Calculated properties

enargite-type copper thiophosphate, antimony dopant on a sulfur site (site 1 of 3), 1 in 16 by PBEsol -> energy of substitution 2.1 eV
orthorhombic Hf<sub>3</sub>AlN (space group Cmcm, orthorhombic), tantalum dopant on a hafnium site (15-fold site), 1 in 18 by PBEsol -> energy of substitution 0.5 eV
cubic TiCu<sub>3</sub>S<sub>4</sub> (space group P-43m, cubic), selenium dopant on a sulfur site, 1 in 16 by MACE-MPA-0 (machine-learned potential) -> energy of substitution 0.2 eV
orthorhombic Ca<sub>3</sub>SiO (space group Imma, orthorhombic), carbon dopant on a silicon site, 1 in 6 by PBEsol -> energy of substitution 3.4 eV
chalcopyrite zinc germanium phosphide (space group I-42d, tetragonal), chromium dopant on a zinc site, 1 in 8 by HSE06 (remark: doubtful: it includes the strain energy of another functional's geometry) -> energy of substitution 1.1 eV
trigonal MgZn<sub>5</sub>Te<sub>6</sub> (space group P3m1, trigonal), gold dopant on a zinc site (site 2 of 5), 1 in 15 by LDA (remark: doubtful: it includes the strain energy of another functional's geometry) -> energy of substitution 1.6 eV
tetragonal Co<sub>3</sub>PtAl<sub>4</sub> (space group P4/mmm, tetragonal), germanium dopant on an aluminum site, 1 in 16 by r2SCAN+SOC (remark: doubtful: it includes the strain energy of another functional's geometry) -> energy of substitution 1.5 eV
orthorhombic potassium tritelluride (space group Pnma, orthorhombic), sodium dopant on a potassium site, 1 in 24 by r2SCAN+rVV10 (remark: doubtful: it includes the strain energy of another functional's geometry) -> energy of substitution 0.5 eV